compound & method & E_rel (start = 0) [eV] \\
\hline
Si: the Si(001) surface with 1 As, 2 B and 2 H added, structure 00c74e & PBEsol & -1.12 \\